Compound, Case, Functional, Remark, Result
clean ruthenium (0001) surface, "bis(diethylamino)silane adsorbed on a full inhibitor layer of aniline (bound by aniline → C6H6N* + ½ H2; 1.9 per nm²), in-plane cell area 1.57 nm²", transition-state theory on r2SCAN+rVV10, not checked against measurements; with estimated vibrations, Arrhenius activation energy of molecular desorption (250 °C) 2.46 eV; log10 of the prefactor of molecular desorption in s⁻¹ (250 °C) 20.5; log10 of the rate constant of molecular desorption in s⁻¹ (150 °C) -8.8; log10 of the rate constant of molecular desorption in s⁻¹ (250 °C) -3.2; log10 of the rate constant of molecular desorption in s⁻¹ (350 °C) 0.6
amorphous HfO2 surface with an OH density of 6.7 nm⁻², "HfCl4 adsorbed on a full inhibitor layer of ethanol (bound by EtOH + OH* → C2H5O* + H2O; 5.9 per nm²), less one molecule per cell,, in-plane cell area 1.19 nm²", transition-state theory on ωB97M-V//r2SCAN+rVV10, not checked against measurements; it binds more strongly between the inhibitors; one patch of a glass that a learned potential made; rates may be too high at low temperature; with estimated vibrations, Arrhenius activation energy of molecular desorption (250 °C) 0.56 eV; log10 of the rate constant of molecular desorption in s⁻¹ (150 °C) 9.8; log10 of the rate constant of molecular desorption in s⁻¹ (250 °C) 11.1; log10 of the rate constant of molecular desorption in s⁻¹ (350 °C) 12.0
clean tungsten (110) surface, "MoCl5 adsorbed on a full inhibitor layer of 1,3-dimethylimidazol-2-ylidene (bound by IMe → C5H7N2* + ½ H2; 3.4 per nm²), in-plane cell area 1.48 nm²", transition-state theory on optB88-vdW//r2SCAN+rVV10, not checked against measurements; with estimated vibrations, Arrhenius activation energy of molecular desorption (400 °C) 2.69 eV; log10 of the rate constant of molecular desorption in s⁻¹ (250 °C) -7.3; log10 of the rate constant of molecular desorption in s⁻¹ (400 °C) -1.5; log10 of the rate constant of molecular desorption in s⁻¹ (550 °C) 2.2
amorphous SiO2 with 4.1 OH per nm², "(cyclopentadienyl)tris(dimethylamido)hafnium adsorbed on a full inhibitor layer of acetic acid (bound by AcOH + OH* → C2H3O2* + H2O; 3.4 per nm²), 1.45 nm² cell", transition-state theory on ωB97M-V//r2SCAN+rVV10, not checked against measurements; one patch of a glass that a learned potential made; the slab has a lower form; with estimated vibrations, Arrhenius activation energy of molecular desorption (250 °C) 0.75 eV; log10 of the rate constant of molecular desorption in s⁻¹ (150 °C) 10.1; log10 of the rate constant of molecular desorption in s⁻¹ (250 °C) 11.9; log10 of the rate constant of molecular desorption in s⁻¹ (350 °C) 13.0
amorphous Si3N4 with 4.3×10¹⁴ cm⁻² NH2 and 4.3×10¹⁴ cm⁻² NH, "(1-ethyl-1,4-cyclohexadiene)(ethylbenzene)ruthenium adsorbed on a full inhibitor layer of acetic acid (bound by AcOH + NH2* → C2H3O2* + NH3; 4.3 per nm²), in-plane cell area 1.16 nm²", transition-state theory on optB88-vdW//r2SCAN+rVV10, not checked against measurements; crowded by its periodic images; one patch of a glass that a learned potential made; the slab has a lower form; with estimated vibrations, Arrhenius activation energy of molecular desorption (250 °C) 1.14 eV; log10 of the rate constant of molecular desorption in s⁻¹ (150 °C) 5.5; log10 of the rate constant of molecular desorption in s⁻¹ (250 °C) 8.1; log10 of the rate constant of molecular desorption in s⁻¹ (350 °C) 9.9
clean molybdenum (110) surface, "thiophene adsorbed, in-plane cell area 1.12 nm²", transition-state theory on optB88-vdW//r2SCAN+rVV10, not checked against measurements, Arrhenius activation energy of molecular desorption (250 °C) 2.46 eV; log10 of the rate constant of molecular desorption in s⁻¹ (150 °C) -11.6; log10 of the rate constant of molecular desorption in s⁻¹ (250 °C) -5.9; log10 of the rate constant of molecular desorption in s⁻¹ (350 °C) -2.2; log10 of the rate constant of molecular desorption in s⁻¹ (450 °C) 0.6
amorphous Al2O3 surface with an OH density of 7.2 nm⁻², "bis(cyclopentadienyl)dihydridomolybdenum adsorbed on a full inhibitor layer of acetylacetone (enol) (bound by Hacac + OH* → C5H7O2* + H2O; 3.6 per nm²), less one molecule per cell,, in-plane cell area 1.11 nm²", transition-state theory on rev-vdW-DF2//r2SCAN+rVV10, not checked against measurements; one patch of a glass that a learned potential made; the slab has a lower form; with estimated vibrations, Arrhenius activation energy of molecular desorption (250 °C) 0.47 eV; log10 of the rate constant of molecular desorption in s⁻¹ (150 °C) 11.4; log10 of the rate constant of molecular desorption in s⁻¹ (250 °C) 12.5
clean TiN(100), "WF6 adsorbed on a full inhibitor layer of butanethiol (bound by BuSH → C4H9S* + ½ H2; 5.6 per nm²), less one molecule per cell,, in-plane cell area 1.78 nm²", transition-state theory on optB88-vdW//r2SCAN+rVV10, not checked against measurements; it binds more strongly between the inhibitors; the reference layer relaxed to a lower form; with estimated vibrations, Arrhenius activation energy of molecular desorption (400 °C) 0.54 eV; log10 of the rate constant of molecular desorption in s⁻¹ (250 °C) 10.3; log10 of the rate constant of molecular desorption in s⁻¹ (400 °C) 11.5; log10 of the rate constant of molecular desorption in s⁻¹ (550 °C) 12.2